Simulation summary

## an O vacancy near the interface of HfO2/SiO2 on Si(001), 2.1 Å into the amorphous SiO2 from interface 3, the second interface of SiO2 with HfO2, total charge 0, reaction: Si-Si + H2 → Si-H + H-Si
RPBE results
remark: one path at one site in one model; not checked against measurements
EIS − E(site⁰) − E(H2, gas): 0.10 eV
ETS relative to neutral site + H2(g): 1.75 eV
energy change from the isolated neutral site and gaseous H2 to the final state: -1.30 eV

## V_O near the a-HfO2/a-In3GaZn2O8 interface, 0.5 Å into the amorphous In3GaZn2O8 from interface 1, total charge 0, reaction: the O vacancy + H2 → 2 H on its cations
DFT (r2SCAN) results
remark: one path at one site in one model; not checked against measurements
EIS − E(site⁰) − E(H2, gas): 0.33 eV
ETS relative to neutral site + H2(g): 1.34 eV
energy change from the isolated neutral site and gaseous H2 to the final state: 0.38 eV

## regular Si-O bond near the interface of monoclinic HfO2(001) on amorphous SiO2, 0.6 Å into the amorphous SiO2 from interface 1, total charge 0, reaction: Si-O + H2 → Si-H + H-O
HISS results
remark: one path at one site in one model; the bonds that change differ from those named; may include a change elsewhere in the stack; not checked against measurements
EIS − E(site⁰) − E(H2, gas): 0.01 eV
energy change from the isolated neutral site and gaseous H2 to the final state: 1.04 eV

## V_O near the a-HfO2/a-InGaZn4O7 interface, 1.0 Å into the amorphous HfO2 from interface 1, total charge 0, reaction: the O vacancy + H2 → 2 H on its cations
hybrid DFT (HSE06) results
remark: one path at one site in one model; not checked against measurements
EIS − E(site⁰) − E(H2, gas): 0.50 eV
ETS relative to neutral site + H2(g): 0.65 eV
energy change from the isolated neutral site and gaseous H2 to the final state: -1.02 eV

## non-defect Al-O bond near the interface of a-InGa3Zn2O8 covered by a-Al2O3, 1.9 Å into the amorphous Al2O3 from interface 1, total charge 0, reaction: Al-O + H2 → Al-H + H-O
DFT (r2SCAN) results
remark: one path at one site in one model; the bonds that change differ from those named; not checked against measurements
EIS − E(site⁰) − E(H2, gas): 1.65 eV
ETS relative to neutral site + H2(g): 2.52 eV

## V_O near the a-Al2O3/a-In3GaZn2O8 interface, 0.4 Å into the amorphous In3GaZn2O8 from interface 1, total charge 0, reaction: the O vacancy + H2 → 2 H on its cations
r²SCAN+rVV10 results
remark: one path at one site in one model; not checked against measurements
EIS − E(site⁰) − E(H2, gas): 0.21 eV
ETS relative to neutral site + H2(g): 0.93 eV
energy change from the isolated neutral site and gaseous H2 to the final state: -0.33 eV

## non-defect Si-O bond near the interface of a-InGaZnO4 covered by a-SiO2, 0.1 Å into the amorphous InGaZnO4 from interface 2, total charge 0, reaction: Si-O + H2 → Si-H + H-O
DFT (r2SCAN) results
remark: one path at one site in one model; an end point may not be fully relaxed; the path dips below its start; not checked against measurements
EIS − E(site⁰) − E(H2, gas): 0.26 eV

## vacant O site near the interface of SiO2 on 4H-SiC (0001) and (000-1), 0.9 Å into the amorphous SiO2 from interface 1, the Si face, (0001), of 4H-SiC against SiO2, total charge 0, reaction: Si-Si + H2 → Si-H + H-Si
r²SCAN+rVV10 results
remark: one path at one site in one model; may include a change elsewhere in the stack; not checked against measurements
EIS − E(site⁰) − E(H2, gas): 0.69 eV
ETS relative to neutral site + H2(g): 2.16 eV
energy change from the isolated neutral site and gaseous H2 to the final state: -0.12 eV

## defect-free Al–O bond near the amorphous Al2O3/bixbyite In2O3(001) heterointerface, 0.4 Å into the amorphous Al2O3 from interface 1, total charge 0, reaction: Al-O + H2 → Al-H + H-O
HISS results
remark: one path at one site in one model; the bonds that change differ from those named; not checked against measurements
EIS − E(site⁰) − E(H2, gas): 1.04 eV
ETS relative to neutral site + H2(g): 2.39 eV
energy change from the isolated neutral site and gaseous H2 to the final state: 2.22 eV

## regular Ga-O bond near the interface of Al2O3 on Ga-terminated GaAs(001), 0.6 Å into the amorphous Al2O3 from interface 1, the upper cation-terminated (001) face of GaAs against Al2O3, total charge 0, reaction: Ga-O + H2 → Ga-H + H-O
r²SCAN+rVV10 results
remark: one path at one site in one model; not checked against measurements
EIS − E(site⁰) − E(H2, gas): 0.50 eV
ETS relative to neutral site + H2(g): 1.42 eV
energy change from the isolated neutral site and gaseous H2 to the final state: 1.02 eV

## non-defect Ga-O bond near the interface of a-InGaZnO4 covered by a-Al2O3, 2.3 Å into the amorphous InGaZnO4 from interface 1, total charge 0, reaction: among the atoms of Ga-O + H2, a step that breaks Ga-O, In-O, In-O, In-O, Zn-O, Zn-O, Zn-O, O-Al and H-H and forms In-O, In-O, Zn-O, Zn-H, Zn-O, O-H and O-Al
r²SCAN+rVV10 results
remark: one path at one site in one model; may include a change elsewhere in the stack; not checked against measurements
EIS − E(site⁰) − E(H2, gas): 0.36 eV
energy change from the isolated neutral site and gaseous H2 to the final state: 1.06 eV

## an O vacancy near the interface of nitrided SiO2 on Si(001), 1.1 Å into the Si from interface 1, total charge 0, reaction: Si-Si + H2 → Si-H + H-Si
HISS results
remark: one path at one site in one model; not checked against measurements
EIS − E(site⁰) − E(H2, gas): 0.57 eV
ETS relative to neutral site + H2(g): 2.59 eV
energy change from the isolated neutral site and gaseous H2 to the final state: 0.60 eV

## V_O near the a-Al2O3/a-InGaZn4O7 interface, 1.4 Å into the amorphous InGaZn4O7 from interface 2, total charge 0, reaction: the O vacancy + H2 → 2 H on its cations
HISS results
remark: one path at one site in one model; the reactants have a lower arrangement; not checked against measurements
EIS − E(site⁰) − E(H2, gas): 0.96 eV

## non-defect Zn-O bond near the interface of a-InGa3Zn2O8 covered by a-HfO2, 0.3 Å into the amorphous HfO2 from interface 1, total charge 0, reaction: Zn-O + H2 → Zn-H + H-O
DFT (r2SCAN) results
remark: one path at one site in one model; the bonds that change differ from those named; not checked against measurements
EIS − E(site⁰) − E(H2, gas): 0.72 eV
ETS relative to neutral site + H2(g): 0.78 eV